alpha-tellurium(IV) oxide [P4₁2₁2] by DFT-PBE → average electron effective mass 0.80 mₑ
Ga2 In1 N4 Y1 [Cm] by DFT-PBE → average electron effective mass 0.10 mₑ